First-principles data

MACE-MPA-0 (machine-learned potential) run on AlIn3O6 (space group R3) finished: lowest zone-center optical phonon frequency (negative if imaginary) = 127.7 cm⁻¹
DFT-r2SCAN run on alpha-zinc orthovanadate, +1.6% biaxial strain in the (100) plane finished: longest O–neighbour distance in the first coordination sphere = 2.203 angstrom, ε_zz (z normal to the (100) plane) = -1.502 %